## AgIn3 (space group Pm-3m), neutral Ag-on-In antisite (8-fold site), 24-atom cell, In-rich
PET-OMAD-S (machine-learned potential) results
ΔEf: -0.30 eV

## iron monosilicide (space group Pm-3m)
r2SCAN results
Poisson's ratio (Voigt–Reuss–Hill average): 0.291
longitudinal wave velocity of the polycrystalline aggregate: 8.030 km/s
transverse sound velocity vt of the polycrystalline aggregate: 4.362 km/s
Debye temperature (elastic): 668.9 K
measured: FeSi (epsilon, P213): Debye temperature 494 K (from Mössbauer f-factor, 300-850 K, Mössbauer spectroscopy)

## O5TaV (space group Pnma)
TPSS results
remark: doubtful: it includes the strain energy of another functional's geometry
heat of formation: -2.60 eV/atom

## NbS6Se4Sn4 (space group P3m1), Br_S defect (site 2 of 6), 1 in 24
OFR2 results
D(E) averaged from about 0.4 eV below to about 0.4 eV above EF: 0.249 states/eV per atom

## G-phase Al16Co7Ti6, Vac_Co (q = 0) defect (site 1 of 2), 29-atom cell
LDA results
D(E) averaged from about 0.4 eV below to about 0.4 eV above EF: 0.711 states/eV per atom

## Pd5AuAs (space group P4/mmm), neutral As vacancy, 28-atom cell
PBEsol results
D(E) averaged from about 0.4 eV below to about 0.4 eV above EF: 0.785 states/eV per atom

## CuLaRuY, slab cut parallel to the (110) plane, about 7 Å thick, with Ag for the outermost Cu
vdW-DF results
D(E) averaged from about 0.2 eV below to about 0.2 eV above EF: 0.714 states/eV per atom

## Fe2Al (space group I41/amd)
MEAM (force field) results
mean atomic volume: 12.6 Å³ per atom

## Ag2Cu5Pt (space group Cm)
SevenNet-l3i5 (machine-learned potential) results
mean atomic volume: 14.1 Å³ per atom

## Zr4SiC2P (space group P-6m2)
r2SCAN+SOC results
remark: doubtful: it includes the strain energy of another functional's geometry
heat of formation: -1.07 eV/atom

## Ge3La2Pd4Si (space group P-4m2), In_Pd defect (site 1 of 3), 1 in 16
PET-MAD-S 1.6 (machine-learned potential) results
substitution energy: 0.86 eV

## Nb4Ru (space group P-1)
PBEsol results
D(E) averaged from about 0.4 eV below to about 0.4 eV above EF: 0.790 states/eV per atom